We ran transition-state theory on ωB97M-V//r2SCAN+rVV10 on the etch step (*Si)SiF3 + HF(g) + H2O(g) → *SiH + H2O(g) + SiF4(g) (HF breaking the last Si-Si back bond, with H2O as the proton's relay; once the site has reacted with 2 HF) on Si(100)-(2×1) slab fully H-capped at the dimers, one H per dimer atom (1.18 nm² cell) (remark: r2SCAN+rVV10 missed its lab check on barriers) and found that its log10 of the rate constant (s⁻¹) from the adsorbed state at 25 °C is -15.8, its log10 of the rate constant (s⁻¹) from the adsorbed state at 250 °C is -4.6 and its log10 of the rate constant (s⁻¹) from the adsorbed state at 600 °C is 1.2.

When the etch step (*O)2SiF2 + HF(g) + H2O(g) → (*O)SiF3 + *OH + H2O(g) (HF breaking the Si-O back bond, with H2O as the proton's relay) on amorphous SiO₂ with an areal fluorine density of 4.1 atoms/nm² (at the Si that starts bonded to F at 1.56, F at 1.58, O at 1.60 and O at 1.61 Å, whose 1.61 Å bond breaks, 1.45 nm² cell) is calculated with transition-state theory on HSE06-D3(BJ)//r2SCAN+rVV10 (remark: r2SCAN+rVV10 missed its lab check on barriers; one patch of a glass that a learned potential made; one site of one small amorphous model; the products lie above the transition state; the surface is metastable, as it has a lower form), the log10 of the rate constant in s⁻¹ for reaction from the adsorbed state at 25 °C is 4.3, the log10 of the rate constant in s⁻¹ for reaction from the adsorbed state at 250 °C is 7.0 and the log10 of the rate constant in s⁻¹ for reaction from the adsorbed state at 600 °C is 8.3.

We ran transition-state theory on rev-vdW-DF2//r2SCAN+rVV10 on the etch step (*Ge)2GeF2 → the surface without it + GeF2(g) (GeF2 leaving; once the site has reacted with 1 F2) on 2×1-reconstructed Si₀.₅Ge₀.₅(100) surface, one F per dimer atom (1.22 nm² cell) (remark: r2SCAN+rVV10 missed its lab check on barriers; one random arrangement of the alloy; the products lie above the transition state) and found that its log10 of the rate constant for crossing the barrier (in s⁻¹) at 25 °C is -0.6, its log10 of the rate constant for crossing the barrier (in s⁻¹) at 250 °C is 5.8 and its log10 of the rate constant for crossing the barrier (in s⁻¹) at 600 °C is 9.2.

When the reaction N-Hf(NH2)2(NMe2)* + NH3 → N-Hf(NH2)3* + HNMe2 (co-reactant's ligand exchange; following N-H* + Hf(NMe2)4 → N-Hf(NMe2)3* + HNMe2 and then N-Hf(NMe2)3* + NH3 → N-Hf(NH2)(NMe2)2* + HNMe2 and then N-Hf(NH2)(NMe2)2* + NH3 → N-Hf(NH2)2(NMe2)* + HNMe2; the grafted Hf is bonded to one N, one NH and one NH2 of the surface) on β-Si₃N₄(0001), surface coverage 6.0 NH₂ nm⁻² and 6.0 NH nm⁻² (1.50 nm² cell) is calculated with transition-state theory on HSE06-D3(BJ)//r2SCAN+rVV10 (remark: r2SCAN+rVV10 missed its lab check on barriers; the products lie above the transition state), the log10 of the rate constant in s⁻¹ from the adsorbed state at 300 °C is 6.5 and the log10 of the rate constant in s⁻¹ from the adsorbed state at 400 °C is 7.4.